DFT results

(F + P)/Si(111) at coverages θ_F = 2/3 and θ_P = 1/3 | VASP (PBE) (remark: counted from the hydrogen-terminated face) | induced surface stress: 1.80 N/m
mixed Cl/CN-terminated Si(111) (Cl:CN = 2:1) | PBEsol (remark: counted from the hydrogen-terminated face) | induced surface stress: -0.141 N/m
CH₃/Cl/SiH₃-terminated Si(111) (1:1:1) at a strain of −1% | Our DFT code (LDA) (remark: counted from the hydrogen-terminated face) | induced surface stress: -0.125 N/m
⅔ NC + ⅓ As on the C face of 3C-SiC(111) at −3% strain | PBEsol (remark: counted from the hydrogen-terminated face) | induced surface stress: -5.54 N/m
+3% strained C-terminated 3C-SiC(111) surface functionalized with ⅔ CN and ⅓ SiH₃ | Our DFT code (LDA) (remark: counted from the hydrogen-terminated face) | induced surface stress: -4.50 N/m
Ge(111) with mixed As/CN/P termination (1/3 ML each) under +0.5% strain | PBEsol (remark: counted from the hydrogen-terminated face) | induced surface stress: 2.21 N/m
I/OH-functionalized Si(111) (I:OH = 2:1, ε = +1%) | PBEsol (remark: counted from the hydrogen-terminated face) | induced surface stress: -0.552 N/m
H/SH-functionalized Si(111) (H:SH = 2:1, ε = −2.3%) | PBEsol (remark: counted from the hydrogen-terminated face) | induced surface stress: 0.119 N/m
phosphorus on the Ge(111) surface strained by +0.5% | VASP (PBE) (remark: counted from the hydrogen-terminated face) | induced surface stress: 4.35 N/m